Computed values

r2SCAN ΔSCF gives a Ga atom (with a share of the trapped electrons; neighbours O at 1.91 and 1.98 Å; nearest metal Zn at 2.57 Å; 2.39 Å from the defect) at an O vacancy holding one H (charge -1; as H on metal; the missing O was bonded to 3 In and 1 Ga; nearest metals In at 2.1 Å, In at 2.3 Å, Ga at 2.4 Å, In at 2.6 Å and Ga at 3.7 Å) in amorphous InGaZnO4 (remark: not checked against measurements; a learned potential made the glass; metals trap two of the electrons, and in HSE06 such forms are almost never as stable as charge +1; without the cell's charged background, about 0.2 eV higher per unit of positive charge) a Ga 2p core-level shift (CLS) from the mean Ga binding energy in the pristine film of -0.05 eV.